Calculated properties

Task: estimate the HSE06 result for Ca2DyUO6 (R3) (remark: 4f levels left out).
Answer: computed smallest valence-to-conduction band separation at the same k-point 4.05 eV

Task: estimate the HSE06 result for Ba$_{2}$MnP$_{2}$ (Ibam).
Answer: computed smallest valence-to-conduction band separation at the same k-point 1.26 eV

Q: What does HSE06 give for Zn3SbBr3 (Pm)?
A: The computed smallest valence-to-conduction band separation at the same k-point is 1.54 eV, the computed electronic band gap E$_{g}$ with SOC included is 1.51 eV and the computed minimum direct band gap with spin-orbit coupling is 1.51 eV.

Q: What does HSE06 give for CsRa$_{2}$Nb$_{3}$O$_{10}$ (P4/mmm)?
A: The computed smallest valence-to-conduction band separation at the same k-point is 3.21 eV, the computed electronic band gap E$_{g}$ with SOC included is 2.73 eV and the computed minimum direct band gap with spin-orbit coupling is 2.99 eV.

Task: estimate the r2SCAN result for Rb3K3HgF8 (R-3m).
Answer: computed smallest valence-to-conduction band separation at the same k-point 3.91 eV and computed electronic band gap E$_{g}$ with SOC included 3.78 eV

Q: What does HSE06 give for the strontium scandium aluminum sulfide Sr2ScAlS5 (Cmc21, No. 36)?
A: The computed smallest valence-to-conduction band separation at the same k-point is 3.12 eV and the computed electronic band gap E$_{g}$ with SOC included is 2.96 eV.

Q: What does r2SCAN give for LiScSi$_{2}$O$_{6}$ (P2$_{1}$/c)?
A: The computed smallest valence-to-conduction band separation at the same k-point is 5.76 eV.

Q: What does HSE06 give for ZnMnF$_{6}$ (P$\bar{3}$1c)?
A: The computed smallest valence-to-conduction band separation at the same k-point is 4.83 eV.

Task: estimate the r2SCAN+rVV10 result for TlPmSiS4 (P21/m) (remark: 4f levels left out).
Answer: computed smallest valence-to-conduction band separation at the same k-point 2.81 eV, computed electronic band gap E$_{g}$ with SOC included 2.71 eV and computed minimum direct band gap with spin-orbit coupling 2.78 eV

Q: What does GW (G₀W₀@r2SCAN) give for PdB$_{2}$O$_{4}$ (I$\bar{4}$2d)?
A: The computed smallest valence-to-conduction band separation at the same k-point is 3.45 eV, the Z$_{VBM}$ is 0.76, the CBM quasiparticle weight Z is 0.75, the computed electronic band gap E$_{g}$ with SOC included is 3.39 eV and the computed minimum direct band gap with spin-orbit coupling is 3.44 eV.

Task: estimate the HSE06 result for Rb$_{2}$SnBrCl$_{5}$ (I4mm).
Answer: computed smallest valence-to-conduction band separation at the same k-point 3.30 eV, computed electronic band gap E$_{g}$ with SOC included 3.19 eV and computed minimum direct band gap with spin-orbit coupling 3.19 eV

Task: estimate the HSE06 result for Li$_{2}$Co(CO$_{3}$)$_{2}$ (P2$_{1}$/c).
Answer: computed smallest valence-to-conduction band separation at the same k-point 4.89 eV